Computed values

HSE06 on r²SCAN geometries run on AlP (#216), slip by 1/2[1-10] on the (111) plane, shuffle set (remark: not checked against measurements) finished: unstable stacking fault energy (relaxed only along the normal) = 1396 mJ/m²
r2SCAN run on TiN (#225), slip by 1/2[1-10] on the (110) plane, ε_⊥ = +3% (tension positive), energies as enthalpies at the resulting constant normal stress (remark: not checked against measurements) finished: unstable stacking fault energy (relaxed only along the normal) = 931 mJ/m², fraction of the slip at the energy's maximum (relaxed only along the normal) = 0.33, greatest restoring stress (relaxed only along the normal) = 17.97 GPa
LDA on r²SCAN geometries run on AlRh (#221), [001](100) slip (remark: not checked against measurements) finished: unstable stacking fault energy (relaxed only along the normal) = 1674 mJ/m²
LDA on r²SCAN geometries run on CdSe (#216), slip by 1/2[1-10] on the (110) plane (remark: not checked against measurements) finished: unstable stacking fault energy (also relaxed sideways) = 614 mJ/m²
HSE06 on r²SCAN geometries run on CdTe (#216), slip by 1/2[1-10] on the (111) plane, shuffle set, ε_xx = ε_yy = +2% with x and y in the slip plane (remark: not checked against measurements) finished: unstable stacking fault energy (relaxed only along the normal) = 541 mJ/m²
r2SCAN run on ZnS (#216), slip by 1/6[11-2] on the (111) plane, slip between the narrowly spaced planes (glide set), 2×10²⁰ valence-band holes per cubic centimetre (remark: not checked against measurements) finished: unstable stacking fault energy (relaxed only along the normal) = 748 mJ/m², fraction of the slip at the energy's maximum (relaxed only along the normal) = 0.5, greatest restoring stress (relaxed only along the normal) = 11.35 GPa, fault energy after the whole slip (relaxed only along the normal) = 12.5 mJ/m²
LDA on r²SCAN geometries run on ZnO (#186), slip by 1/3[1-100] on the (0001) plane, glide set, 3% normal compression of the slip plane, enthalpy-type fault energy at the fixed normal stress this strain produces (remark: not checked against measurements) finished: unstable stacking fault energy (relaxed only along the normal) = 1239 mJ/m², fault energy after the whole slip (relaxed only along the normal) = 64.6 mJ/m²
RPBE on r²SCAN geometries run on Al3Sc (Pm-3m), slip by 1/2[1-10] on (111), between atomic planes 2.29 Å apart, under 3% compressive strain along the plane's normal, counting the work against that constant stress (remark: not checked against measurements) finished: unstable stacking fault energy (relaxed only along the normal) = 1093 mJ/m², fault energy after the whole slip (relaxed only along the normal) = 626 mJ/m²
PBEsol on r²SCAN geometries run on InP (#186), slip by 1/3[2-1-10] on the (0001) plane, shuffle set (remark: not checked against measurements) finished: unstable stacking fault energy (relaxed only along the normal) = 910 mJ/m²
PBEsol on r²SCAN geometries run on NbC (#225), slip by 1/2[1-10] on the (111) plane (remark: not checked against measurements) finished: unstable stacking fault energy (relaxed only along the normal) = 2707 mJ/m²
PBEsol on r²SCAN geometries run on NiGe (#62), [010](101) slip, cut between planes with d = 1.47 Å, axes chosen so that c > a > b (remark: not checked against measurements) finished: unstable stacking fault energy (relaxed only along the normal) = 1308 mJ/m²
RPBE on r²SCAN geometries run on NiSi2 (#225), slip by 1/2[1-10] on the (111) plane, interplanar spacing at the slip plane 1.52 Å, 2% biaxial compressive strain in the slip plane (remark: not checked against measurements) finished: unstable stacking fault energy (relaxed only along the normal) = 885 mJ/m²
r2SCAN run on BP (#216), slip by 1/2[1-10] on the (111) plane, glide set (remark: not checked against measurements) finished: unstable stacking fault energy (also relaxed sideways) = 2890 mJ/m², fraction of the slip at the energy's maximum (also relaxed sideways) = 0.25
r2SCAN run on TiC (#225), slip by 1/6[-1-12] on the (111) plane (remark: not checked against measurements; the energy rises all the way to the end) finished: unstable stacking fault energy (relaxed only along the normal) = 2936 mJ/m², fraction of the slip at the energy's maximum (relaxed only along the normal) = 1
LDA on r²SCAN geometries run on Pt (#225), slip by 1/6[11-2] on the (111) plane, on the plane adjacent to an intrinsic stacking fault (twinning path) (remark: not checked against measurements) finished: unstable stacking fault energy (relaxed only along the normal, relative to the perfect crystal) = 453 mJ/m², fault energy after the whole slip (relaxed only along the normal, relative to the perfect crystal) = 338 mJ/m²
PBEsol on r²SCAN geometries run on BeO (#186), slip by 1/3[1-100] on the (0001) plane, glide set, ε_zz = +3% with z normal to the slip plane, energies as enthalpies at the resulting constant σ_zz (remark: not checked against measurements) finished: unstable stacking fault energy (relaxed only along the normal) = 1577 mJ/m², fault energy after the whole slip (relaxed only along the normal) = 58.3 mJ/m²
LDA on r²SCAN geometries run on In (#139), slip by 1/2[1-1-1] on the (110) plane (remark: not checked against measurements) finished: unstable stacking fault energy (relaxed only along the normal) = 128 mJ/m²
HSE06 on r²SCAN geometries run on ZnSe (#216), slip by 1/2[1-10] on the (111) plane, shuffle set (remark: not checked against measurements) finished: unstable stacking fault energy (also relaxed sideways) = 745 mJ/m²
RPBE on r²SCAN geometries run on Mo (Im-3m), slip by [001] on (110) (remark: not checked against measurements) finished: unstable stacking fault energy (relaxed only along the normal) = 2416 mJ/m²
LDA on r²SCAN geometries run on AlAs (#216), slip by 1/2[1-10] on the (111) plane, shuffle set (remark: not checked against measurements) finished: unstable stacking fault energy (also relaxed sideways) = 946 mJ/m²
LDA on r²SCAN geometries run on Ge (P63/mmc), slip by 1/3[2-1-10] on (0001), in the shuffle set (remark: not checked against measurements) finished: unstable stacking fault energy (relaxed only along the normal) = 1232 mJ/m²
r2SCAN run on Al2O3 (#167), slip by 1/3[20-2-1] on the (01-12) plane, interplanar spacing 1.35 Å at the slip plane (remark: not checked against measurements) finished: unstable stacking fault energy (relaxed only along the normal) = 4491 mJ/m², fraction of the slip at the energy's maximum (relaxed only along the normal) = 0.71, greatest restoring stress (relaxed only along the normal) = 45.10 GPa
RPBE on r²SCAN geometries run on AlTi2N (#194), slip by 1/3[2-1-10] on the (01-10) plane, interplanar spacing 0.86 Å at the slip plane (remark: not checked against measurements) finished: unstable stacking fault energy (relaxed only along the normal) = 2753 mJ/m²
PBEsol on r²SCAN geometries run on Hf (#194), slip by 1/3[1-100] on the (0001) plane, 2% biaxial tensile strain in the plane (remark: not checked against measurements) finished: unstable stacking fault energy (relaxed only along the normal) = 468 mJ/m², fault energy after the whole slip (relaxed only along the normal) = 346 mJ/m²
PBEsol on r²SCAN geometries run on Ga2O3 (C2/m), slip by [001] on (100), between atomic planes 1.82 Å apart, axes b < c < a (remark: not checked against measurements) finished: unstable stacking fault energy (relaxed only along the normal) = 1433 mJ/m²
LDA on r²SCAN geometries run on AlTi (#123), slip by 1/2[1-10] on the (111) plane, ε_⊥ = −3% (tension positive), energies as enthalpies at the resulting constant normal stress (remark: not checked against measurements) finished: unstable stacking fault energy (relaxed only along the normal) = 1163 mJ/m²
RPBE on r²SCAN geometries run on SnCo (#191), [0001](01-10) slip, interplanar spacing 1.51 Å at the slip plane (remark: not checked against measurements) finished: unstable stacking fault energy (relaxed only along the normal) = 1499 mJ/m²
LDA on r²SCAN geometries run on Re (P63/mmc), slip by 1/3[1-100] on (0001), under 3% compressive strain along the plane's normal, counting the work against that constant stress (remark: not checked against measurements) finished: unstable stacking fault energy (relaxed only along the normal) = 861 mJ/m², fault energy after the whole slip (relaxed only along the normal) = 258 mJ/m²
PBEsol on r²SCAN geometries run on Al (#225), slip by 1/6[11-2] on the (111) plane, ε_xx = ε_yy = −2%, with x and y in the plane (remark: not checked against measurements) finished: unstable stacking fault energy (relaxed only along the normal) = 167 mJ/m², fault energy after the whole slip (relaxed only along the normal) = 125 mJ/m²
HSE06 on r²SCAN geometries run on BeSe (#216), slip by 1/2[1-10] on the (111) plane, glide set (remark: not checked against measurements) finished: unstable stacking fault energy (also relaxed sideways) = 1018 mJ/m²
r2SCAN run on Si (Fd-3m), slip by 1/2[1-10] on (111), in the shuffle set, under 2% compressive biaxial strain in the plane (remark: not checked against measurements) finished: unstable stacking fault energy (also relaxed sideways) = 1670 mJ/m², fraction of the slip at the energy's maximum (also relaxed sideways) = 0.5
PBEsol on r²SCAN geometries run on Ag (#225), slip by 1/6[11-2] on the (111) plane, ε_xx = ε_yy = −2%, with x and y in the plane (remark: not checked against measurements) finished: unstable stacking fault energy (relaxed only along the normal) = 106 mJ/m², fault energy after the whole slip (relaxed only along the normal) = 20.7 mJ/m²